Calculated properties

We ran r2SCAN+D3(BJ)-ATM+SOC on ZnLiSH in R-3m and found that its volume per atom is 14.2 Å3/atom.